## bare Co(0001) slab, surface Co atom (bonded to 9 Co, and to C and Al of the adsorbate; 0.1 Å above the adsorbate-free surface's top heavy atom) beside intact adsorbed AlMe2Cl, adsorbate coverage of 1.19 per nm²
r2SCAN ΔSCF on r2SCAN+rVV10 geometries results
remark: its lab check passed, but had no case like this; partly dissociated, with a bond stretched by over 18%; its calibration, in a metal, may not carry over; at best metastable, as a reacted form is lower; about the mean of a spin-split line
BE(Co 2p3/2) relative to the Fermi edge with single-line experimental calibration: 778.40 eV